BaCaV2O7 (space group Pnma) was studied in r2SCAN meta-GGA, where its mean phonon frequency (Ba) equals 85 cm-1, its mean phonon frequency (Ca) equals 217 cm-1, its mean phonon frequency (V) equals 413 cm-1 and its mean phonon frequency (O) equals 421 cm-1.